benitoite-type SnBaSi₃O₉
functional: DFT (LDA)
magnetic moment: 0.0 μB/atom

IrNi₅ in C2/m, #12
functional: r2SCAN+rVV10
magnetic moment: 0.8 μB/atom

Cd31RuO16Te16 in C2
functional: DFT-r2SCAN
remark: the magnetic order is undecided
magnetic moment: 0.0 μB/atom

Cd₄Te₃Se in I4̄2m, #121
functional: r2SCAN+rVV10
magnetic moment: 0.0 μB/atom